1. AgErBaS3 (C2/m): r2SCANh (remark: without LO-TO splitting) highest optical phonon frequency at Γ 295 cm⁻¹
2. zinc-blende BePo: Boltzmann equation in r2SCAN proportion of κL due to wave-like phonon tunnelling at 300 K (Boltzmann equation, r2SCAN) 0.00 %, ratio of maximum to minimum directional lattice thermal conductivity at 300 K from the Boltzmann transport equation with the r2SCAN functional 1.00, smallest principal value of the lattice thermal conductivity tensor at 300 K from the Boltzmann transport equation with r²SCAN 48.78 W/mK, average relative linewidth ⟨Γ/ω⟩ at 300 K from the r2SCAN phonon Boltzmann equation 0.60 %, avg. lattice thermal conductivity (LTC) at 300 K with the r2SCAN meta-GGA 48.8 W/mK